At the r2SCAN level, Sc3Ru4Al in Pmmm shows a volume of 15.5 Å³ per atom.
According to r²SCAN+U, NaBa3FeO6 in R-3c has a magnetic moment of 0.00 μB per atom.
At the r2SCAN level, ScRh3B2 in P6/mmm shows an interband ε2 (3 eV) of 15 and an interband ε2 (5 eV) of 7.0.
At the r2SCAN level, Sc6Cu5Ag in Cmmm shows a reflectance (450 nm) of 30 %, a reflectance (550 nm) of 37 %, a reflectance (633 nm) of 47 % and a reflectance (650 nm) of 49 %.
According to r²SCAN+rVV10, InBr2F in Immm has a quadrupole coupling size (Br) of 216 MHz, a highest NQR line (Br) of 110 MHz, a field gradient Vzz (F) of 14.3 ×10²¹ V/m² and a field gradient's asymmetry (F) of 0.01.
According to r2SCAN, SrAu4Ga4 in P42/nmc has a colour CIELAB (L*) of 86, a colour CIELAB (a*) of 0.00, a colour CIELAB (b*) of 2 and a colour CIELAB (C*) of 2.
According to r2SCAN, Ca2IrPtGe4 in Amm2 (remark: metallic, and in good metals electrons carry most of the heat) has a bulk over shear modulus of 2.32, a longitudinal sound speed of 3.85 km/s, a transverse sound speed of 2.02 km/s, a mean sound speed of 2.25 km/s, a Debye temperature of 250 K and a minimum lattice thermal conductivity of 0.61 W/(m K).
According to r2SCAN, TbFeC2 in Amm2 has a shear modulus of 95.8 GPa, a Young's modulus of 238 GPa, a Poisson ratio of 0.24, a density of 7.92 g/cm³, a hydrostatic bulk modulus of 149 GPa and a universal anisotropy index of 0.40.
At the r2SCAN level, La3Ir2PtZn3 in P-62m shows a bulk modulus of 96 GPa.
According to r2SCAN, CaSc2GaO in P4/mmm has an electrons per atom (filled shells, Sc 3d) of 1.8, a band centre from the Fermi level (filled shells, Sc 3d) of -2.15 eV, an electrons per atom (filled shells, Ga 4s) of 1.4, a band centre from the Fermi level (filled shells, Ga 4s) of -6.50 eV, an electrons per atom (filled shells, Ga 4p) of 3.1 and a band centre from the Fermi level (filled shells, Ga 4p) of -1.94 eV.
According to r2SCAN, Pt2InSn in Pmmn has a wavelength (dip in reflectance) of 480 nm and a reflectance (dip in reflectance) of 43 %.
According to HSE06, Ba3WO6 (tribarium tungstate) in P21/c has a calculated band gap of 4.27 eV.
According to r2SCAN, Cr5MnCo6 in Cmmm has a mean Bader basin volume (Cr) of 10.2 Å³, a mean Bader basin volume (Mn) of 10.6 Å³ and a mean Bader basin volume (Co) of 12.5 Å³.
At the r²SCAN + spin-orbit coupling level, CrN (chromium(III) nitride) in Immm shows a magnetic anisotropy constant of 0.31 MJ/m³ and a magnetic anisotropy energy of 0.035 meV per magnetic atom.
According to r²SCAN+rVV10, C2H6ClCuSe in P21/c has a formation energy of -0.24 eV per atom.
According to r²SCAN+U, Ag2Ni3(HPO4)(PO4)2 in Ima2 has an electron mass (along c) of 0.52 m_e, an electron mass (along b) of 0.52 m_e and an electron mass (along a) of 0.60 m_e.